Computed values

formula	symmetry	system	functional	remark	result
boron monophosphide (BP)	#216	Ge on P's site at the P core of the 30° Shockley partial, Burgers vector 1/6⟨112⟩, line along ⟨110⟩, glide plane (111), core structure: glide set, with its core atoms paired along the line, one defect per 12.8 Å of line	r²SCAN	this method missed its lab check in Si; includes the potential of a charged line, which depends on the cell	binding energy to the dislocation in charge state -1 (positive = attractive) 0.92 eV
indium monophosphide (InP)	#216	Cd on In's site at the P core of the 30° Shockley partial, Burgers vector 1/6⟨112⟩, line along ⟨110⟩, glide plane (111), core structure: glide set, with its core atoms paired along the line, one defect per 16.7 Å of line	HSE06 on r2SCAN geometries	the same calculation in r2SCAN missed its lab check in Si; includes the potential of a charged line, which depends on the cell	binding energy to the dislocation in charge state -1 (positive = attractive) 0.41 eV
Ag	Fm-3m	Co on Ag's site at the 1/2⟨110⟩ edge dislocation, Burgers vector 1/2⟨110⟩, line along ⟨112⟩, glide plane (111), one defect per 9.9 Å of line	RPBE on PBEsol geometries	the same calculation in r2SCAN missed its lab check	defect–dislocation interaction energy, with attraction counted as positive 0.06 eV
carborundum (SiC)	#186	interstitial F at the Si core of the basal 90° Shockley partial, 4H polytype, Burgers vector 1/3⟨1-100⟩, line along ⟨11-20⟩, glide plane (0001), core structure: glide set, with the double-period reconstruction, one defect per 12.3 Å of line	r²SCAN	this method missed its lab check in Si	segregation energy from the bulk (charge state -1) to the dislocation core (charge state +1), Fermi level at mid-gap, sign chosen so that positive means attraction 2.59 eV; binding energy to the dislocation in charge state +1 (positive = attractive) 4.16 eV; binding energy to the dislocation in charge state -1 (positive = attractive) 1.83 eV
gallium monophosphide (GaP)	#216	Ni on Ga's site at the Ga core of the perfect 60° dislocation, Burgers vector 1/2⟨110⟩, line along ⟨110⟩, glide plane (111), core structure: glide set, with a 5/7 ring and a single period, one defect per 15.4 Å of line	dielectric-dependent r2SCAN hybrid on r2SCAN geometries	the same calculation in r2SCAN missed its lab check in Si	segregation energy from the bulk (charge state -1) to the dislocation core (charge state 0), Fermi level at mid-gap, sign chosen so that positive means attraction 0.37 eV
gallium mononitride (GaN)	#186	Sn on Ga's site at the threading edge (a-type) dislocation, Burgers vector 1/3⟨11-20⟩, line along [0001], glide plane (1-100), core structure: 8 ring, one defect per 10.4 Å of line	HSE06 on r2SCAN geometries	the same calculation in r2SCAN missed its lab check in Si; the clean core has a lower form, which was corrected for	dislocation binding energy for a Fermi level 0.65 eV above the valence band maximum, positive if attractive 1.16 eV; dislocation binding energy for a Fermi level 2.84 eV above the valence band maximum, positive if attractive 2.87 eV
Pt	Fm-3m	Y on Pt's site at the 1/2⟨110⟩ 60° dislocation, Burgers vector 1/2⟨110⟩, line along ⟨110⟩, glide plane (111), one defect per 8.3 Å of line	r2SCAN on PBEsol geometries	this method missed its lab check in other metals	defect–dislocation interaction energy, with attraction counted as positive 0.81 eV
elemental silicon (Si)	#227	S on Si's site at the perfect screw dislocation, Burgers vector 1/2⟨110⟩, line along ⟨110⟩, core structure: glide set, reconstructed with a double period, one defect per 15.4 Å of line	r²SCAN	this method missed its lab check; the clean core has a lower form, which was corrected for	dislocation binding energy for a Fermi level 0.21 eV above the valence band maximum, positive if attractive 1.21 eV; dislocation binding energy for a Fermi level 0.57 eV above the valence band maximum, positive if attractive 1.54 eV
zinc monoselenide (ZnSe)	#216	In on Zn's site at the Se core of the 30° Shockley partial, Burgers vector 1/6⟨112⟩, line direction ⟨110⟩, glide plane (111), lowest-energy core found, one defect per 16.0 Å of line	HSE06 on r2SCAN geometries	the same calculation in r2SCAN missed its lab check in Si; includes the potential of a charged line, which depends on the cell	binding energy to the dislocation in charge state +1 (positive = attractive) 0.89 eV
gallium monoarsenide (GaAs)	#216	Ge on As's site at the Ga core of the 90° Shockley partial, Burgers vector 1/6⟨112⟩, line along ⟨110⟩, glide plane (111), core structure: glide set, with the double-period reconstruction, one defect per 16.0 Å of line	r²SCAN	this method missed its lab check in Si; includes the potential of a charged line, which depends on the cell	dislocation binding energy for a Fermi level 0.21 eV above the valence band maximum, positive if attractive 0.69 eV; dislocation binding energy for a Fermi level 0.82 eV above the valence band maximum, positive if attractive 0.09 eV
aluminium nitride (AlN)	#186	Ca on Al's site at the threading screw (c-type) dislocation, Burgers vector b = [0001], ξ ∥ [0001], most stable core structure found, defect spacing of 10.0 Å along the dislocation line	r²SCAN	this method missed its lab check in Si	binding energy to the dislocation in charge state -1 (positive = attractive) 4.21 eV; binding energy to the dislocation in charge state 0 (positive = attractive) 5.23 eV
Ge	Fd-3m	interstitial Ni at the 90° Shockley partial, Burgers vector 1/6⟨112⟩, line along ⟨110⟩, glide plane (111), core structure: glide set, with the double-period reconstruction, one defect per 16.1 Å of line	HSE06 on r2SCAN geometries	the same calculation in r2SCAN missed its lab check in Si; an electronic state is unsure	binding energy to the dislocation in charge state 0 (positive = attractive) 0.60 eV
Ta	Im-3m	Mo on Ta's site at the 1/2⟨111⟩ screw dislocation, Burgers vector 1/2⟨111⟩, line along ⟨111⟩, one defect per 8.5 Å of line	GGA-PBEsol	the same calculation in r2SCAN missed its lab check; only the best place tried, as it's hardly bound or is repelled	defect–dislocation interaction energy, with attraction counted as positive 0.00 eV
wolfram (W)	#229	Cr on W's site at the 1/2⟨111⟩ 71° mixed dislocation, b = 1/2⟨111⟩, line direction ⟨111⟩, slip plane (110), defect spacing of 8.2 Å along the line	r2SCAN on PBEsol geometries	this method missed its lab check	defect–dislocation interaction energy, with attraction counted as positive 0.93 eV
aluminium arsenide (AlAs)	#216	Si on As's site at the As core of the 90° Shockley partial, Burgers vector 1/6⟨112⟩, line along ⟨110⟩, glide plane (111), core structure: glide set, with the double-period reconstruction, one defect per 16.1 Å of line	HSE06 on r2SCAN geometries	the same calculation in r2SCAN missed its lab check in Si; includes the potential of a charged line, which depends on the cell	binding energy to the dislocation in charge state -1 (positive = attractive) 1.26 eV
Mo	Im-3m	Sc on Mo's site at the ⟨100⟩ edge dislocation, Burgers vector ⟨100⟩, line along ⟨011⟩, glide plane (011), one defect per 8.9 Å of line	r2SCAN on PBEsol geometries	this method missed its lab check in other metals	defect–dislocation interaction energy, with attraction counted as positive 1.21 eV
elemental rhodium (Rh)	#225	V on Rh's site at the 1/2⟨110⟩ edge dislocation, b = 1/2⟨110⟩, line direction ⟨112⟩, slip plane (111), defect spacing of 9.3 Å along the line	RPBE on PBEsol geometries	the same calculation in r2SCAN missed its lab check in other metals	defect–dislocation interaction energy, with attraction counted as positive 0.12 eV
cadmium(II) telluride (CdTe)	#216	Sn on Cd's site at the Te core of the 30° Shockley partial, Burgers vector 1/6⟨112⟩, line direction ⟨110⟩, glide plane (111), lowest-energy core found, one defect per 18.5 Å of line	HSE06 on r2SCAN geometries	the same calculation in r2SCAN missed its lab check in Si; includes the potential of a charged line, which depends on the cell	dislocation binding energy for a Fermi level 0.82 eV above the valence band maximum, positive if attractive 0.94 eV; dislocation binding energy for a Fermi level 1.46 eV above the valence band maximum, positive if attractive 0.42 eV
aluminium (Al)	#225	Pt on Al's site at the 1/2⟨110⟩ 60° dislocation, b = 1/2⟨110⟩, line direction ⟨110⟩, slip plane (111), defect spacing of 8.5 Å along the line	r2SCAN on PBEsol geometries	this method missed its lab check	defect–dislocation interaction energy, with attraction counted as positive 0.25 eV
zinc monoxide (ZnO)	#186	Cd on Zn's site at the threading screw (c-type) dislocation, Burgers vector b = [0001], ξ ∥ [0001], most stable core structure found, defect spacing of 10.4 Å along the dislocation line	r²SCAN	this method missed its lab check in Si	dislocation binding energy for a Fermi level 0.1 eV above the valence band maximum, positive if attractive 1.14 eV; dislocation binding energy for a Fermi level 1.17 eV above the valence band maximum, positive if attractive 1.14 eV
columbium (Nb)	#229	Ag on Nb's site at the 1/2⟨111⟩ 71° mixed dislocation, b = 1/2⟨111⟩, line direction ⟨111⟩, slip plane (110), defect spacing of 8.5 Å along the line	r2SCAN on PBEsol geometries	this method missed its lab check in other metals; only the best place tried, as it's hardly bound or is repelled	defect–dislocation interaction energy, with attraction counted as positive 0.01 eV